Formula; Symmetry; System; Theory; Ionisation energy [eV]
Sc₂Se₃ (scandium sesquiselenide); P3̄m1; isolated sheet, number of layers: 2; SCAN+rVV10; 6.67
ZrSn₄S₁₀; C2/m; isolated sheet, number of layers: 2; EV93; 6.43
LaCrS₃; Pnma; (010) facet, 5.7 Å thick; HSE06; 5.90
LiGeBiTe₃; P3m1; (112̄0) facet, 6.4 Å thick; r²SCAN; 4.95
NaLiBe₂P₂; P3̄m1; (112̄0) facet, 7.3 Å thick; PBEsol; 4.60
EuAgSeF; P4/nmm; (100) facet, 10.2 Å thick; HSE06; 3.72
Sr₂HfSnO₆; I4/m; (100) facet, 11.4 Å thick; r²SCAN; 6.32
RbCoBiCl6; P312; (11-20) surface, 6.7 Å film; LDA; 5.88
InGa₂As₂Sb; I4̄m2; (100) facet, 4.2 Å thick; optPBE-vdW; 4.98
ZrSnS₄; Pmn2₁; isolated sheet, 1-layer; HSE12s; 7.37
LaBrI2; P21/m; (110) surface, 11.6 Å film; PBEsol; 6.34
HgIn₂PbCl₄; C2/m; (010) facet, 4.3 Å thick; HSE06; 6.14